With the study of a defect (r²SCAN+rVV10, along one configuration coordinate), we obtain for a substitutional Al impurity at the Si site in SiSBr₂ [#15] (remark: relaxed again to a volume 11% smaller than its try's) a width of the defect's emission band at half its height, at 300 K of 0.54 eV and a defect's Huang-Rhys factor of 38.3.

With the study of a defect (r²SCAN, along one configuration coordinate), we obtain for a substitutional Cu impurity at the Zn site in CsLaZnTe₃ [#63] a width of the defect's emission band at half its height, at 300 K of 0.32 eV and a defect's Huang-Rhys factor of 26.1.

Calculations on Sn on Bi's site in Bi2MgS4 [C2/m] with the study of a defect (r²SCAN+rVV10, along one configuration coordinate) yield a width of the defect's emission band at half its height, at 300 K of 0.41 eV and a defect's Huang-Rhys factor of 19.4.

With the study of a defect (r²SCAN, along one configuration coordinate), we obtain for a substitutional As impurity at the Se site in Zn₂Al₂Se₅ [#4] a width of the defect's emission band at half its height, at 300 K of 0.37 eV and a defect's Huang-Rhys factor of 17.4.